HSE gives the (001) surface of Y5AuTe4 [I4/m] (9.1 Å film) a vacuum work function of 3.20 eV.

GGA-PBEsol predicts that a neutral Au-on-K antisite in AuKRbSb [P21/m, monoclinic] (32-atom cell, chemical potentials of the pure elements) has a ΔEf of 0.90 eV.

HSE predicts that BaPdCu5P2 [P4/mmm] has a N(E) within ~0.4 eV of EF of 0.207 states/eV per atom.

HSE predicts that In substituting for Zn (next to 1 Co, 2 Mg and 9 Zn) in MgCoZn11 [P-1] (1 in 22) has a N(E) within ~0.4 eV of EF of 0.280 states/eV per atom.